When the (001) surface of MgH₂OCl₂ [#62] (t_film = 5.6 Å) is calculated with HSE12, the computed E_gap is 5.7 eV.

When neutral V_Cu in Ba₄Cu₃O₆Se [#229] (28 atoms per supercell) is calculated with PBEsol+DMFT, the largest paramagnetic-state d-shell local moment at long times is 0.037 μ_B and the largest equal-time local magnetic moment of any d shell is 0.863 μ_B.